Simulation summary

- clean Ru(0001), surface Ru atom (bonded to 9 Ru, and to O and Ru of the adsorbate; 0.1 Å above the adsorbate-free surface's top heavy atom; one of 2 alike) beside reacted RuO4 (split into O2Ru (on Ru) and 2 × O (on Ru)), θ = 0.99 nm⁻²: r2SCAN+rVV10 (remark: other products may be lower) shortest Ru–Ru bond length 2.60 Å, d_max(Ru–Ru) 2.86 Å, Ru–O bond length to the adsorbate 2.02 Å, Ru–Ru bond distance to the adsorbed species 2.50 Å